amorphous 1:4:1 indium-gallium-zinc oxide, Ga atom (bonded to 4 O; 3.89 Å from the defect) at interstitial H (charge -1; as H on metal; nearest metals Ga at 1.5 Å, Ga at 2.6 Å, Ga at 2.6 Å, In at 2.9 Å and Zn at 3.2 Å) by DFT-r2SCAN (remark: such values missed their lab check; a learned potential made the glass; usually not the lowest form at this charge; includes a lasting rearrangement of the glass) -> quadrupole coupling C_Q of ⁷¹Ga -15.6 MHz, field-gradient asymmetry η 0.12
a-In-Ga-O (cation ratio In:Ga = 1:5), Ga atom (bonded to 4 O; 3.67 Å from the defect) at an O vacancy with one H 3.0 Å away (charge -1; as H on metal; the missing O was bonded to 3 Ga; the metals nearest to the vacant site are Ga at 1.4 Å, Ga at 1.7 Å, Ga at 2.2 Å, Ga at 3.5 Å and Ga at 3.5 Å) by LAK on r2SCAN geometries (remark: such values missed their lab check; a learned potential made the glass; metals trap two of the electrons, and in HSE06 such forms are almost never as stable as charge +1; includes a lasting rearrangement of the glass) -> quadrupole coupling C_Q of ⁷¹Ga -12.3 MHz
a-In-Ga-O (cation ratio In:Ga = 1:2), Ga atom (bonded to 4 O; 3.15 Å from the defect) at an O vacancy holding two H (charge +2; as one H on metal and a hydroxyl; the missing O was bonded to 3 Ga; nearest metals Ga at 1.8 Å, Ga at 2.3 Å, Ga at 2.7 Å, Ga at 3.0 Å and Ga at 3.0 Å) by HSE06 on r2SCAN geometries (remark: such values missed their lab check; a learned potential made the glass) -> quadrupole coupling C_Q of ⁷¹Ga -22.1 MHz
amorphous In-Ga oxide (In:Ga = 1:1), Ga atom (with a share of the trapped electrons; neighbours O at 1.88, 1.93, 2.01 and 2.31 Å; nearest metal Ga at 2.45 Å; 2.81 Å from the defect) at an O vacancy holding one H (charge -1; as H on metal; the missing O was bonded to 2 In and 2 Ga; nearest metals Ga at 2.3 Å, In at 2.3 Å, Ga at 2.5 Å, In at 2.7 Å and Ga at 2.8 Å) by HSE06 on r2SCAN geometries (remark: such values missed their lab check; a learned potential made the glass; it may ionize in a larger cell; metals trap two of the electrons, and in HSE06 such forms are almost never as stable as charge +1; the sign means little, as η is near 1) -> quadrupole coupling C_Q of ⁷¹Ga -23.6 MHz, field-gradient asymmetry η 0.88
Ga2O3 (amorphous), Ga atom (bonded to 5 O at 1.89 to 2.01 Å), quenched structure 5, no defects by DFT-r2SCAN (remark: such values missed their lab check; a learned potential made the glass) -> quadrupole coupling C_Q of ⁷¹Ga 6.2 MHz, field-gradient asymmetry η 0.79
a-Ga-Zn-O (cation ratio Ga:Zn = 5:1), Ga atom (bonded to 4 O; 3.31 Å from the defect) at an O vacancy with one H 2.2 Å away (charge -1; as H on metal; the missing O was bonded to 2 Ga and 1 Zn; the metals nearest to the vacant site are Ga at 1.6 Å, Ga at 1.7 Å, Zn at 2.4 Å, Ga at 3.0 Å and Ga at 3.1 Å) by HSE06 on r2SCAN geometries (remark: such values missed their lab check; a learned potential made the glass; metals trap two of the electrons) -> quadrupole coupling C_Q of ⁷¹Ga 19.0 MHz
amorphous In-Ga-Zn oxide (In:Ga:Zn = 1:3:6), Ga atom (bonded to 4 O; 3.04 Å from the defect) at an O vacancy holding one H (charge +1; as H on metal; the missing O was bonded to 1 Ga and 3 Zn; nearest metals Zn at 1.6 Å, Ga at 2.3 Å, Zn at 2.5 Å, Ga at 3.0 Å and Zn at 3.2 Å) by LAK on r2SCAN geometries (remark: such values missed their lab check; a learned potential made the glass) -> quadrupole coupling C_Q of ⁷¹Ga -15.2 MHz
amorphous In-Ga-Zn oxide (In:Ga:Zn = 2:3:1), Ga atom (bonded to 5 O; 3.90 Å from the defect) at interstitial H (charge -1; as H on metal; nearest metals Ga at 1.9 Å, Ga at 2.0 Å, In at 2.0 Å, Zn at 2.6 Å and In at 3.3 Å) by LAK on r2SCAN geometries (remark: such values missed their lab check; a learned potential made the glass; usually not the lowest form at this charge) -> quadrupole coupling C_Q of ⁷¹Ga 20.0 MHz
a-Ga-Zn-O (cation ratio Ga:Zn = 1:1), Ga atom (bonded to 4 O at 1.81 to 1.91 Å), quenched structure 5, no defects by HSE06 on r2SCAN geometries (remark: such values missed their lab check; a learned potential made the glass) -> quadrupole coupling C_Q of ⁷¹Ga -18.2 MHz
amorphous 1:2:1 indium-gallium-zinc oxide, Ga atom (neighbours O at 1.79, 1.85, 1.85 and 2.00 Å; nearest metal Ga at 2.84 Å; 3.05 Å from the defect) at an O vacancy (charge +2; the missing O was bonded to 1 In and 2 Ga; nearest metals Ga at 2.0 Å, In at 2.4 Å, Ga at 3.0 Å, Ga at 3.1 Å and Ga at 3.2 Å) by HSE06 on r2SCAN geometries (remark: such values missed their lab check; a learned potential made the glass) -> quadrupole coupling C_Q of ⁷¹Ga 33.8 MHz, field-gradient asymmetry η 0.63
a-In-Ga-O (cation ratio In:Ga = 2:1), Ga atom (bonded to 4 O; 3.27 Å from the defect) at an O vacancy holding one H (charge -1; as H on metal; the missing O was bonded to 4 In; nearest metals In at 2.0 Å, In at 2.2 Å, In at 2.4 Å, In at 2.6 Å and Ga at 3.4 Å) by LAK on r2SCAN geometries (remark: such values missed their lab check; a learned potential made the glass; it may ionize in a larger cell; metals trap two of the electrons, and in HSE06 such forms are almost never as stable as charge +1; includes a lasting rearrangement of the glass) -> quadrupole coupling C_Q of ⁷¹Ga 22.3 MHz
a-Ga-Zn-O (cation ratio Ga:Zn = 1:2), Ga atom (bonded to 5 O at 1.86 to 2.04 Å), quenched structure 6, no defects by HSE06 on r2SCAN geometries (remark: such values missed their lab check; a learned potential made the glass; the sign means little, as η is near 1) -> quadrupole coupling C_Q of ⁷¹Ga -8.6 MHz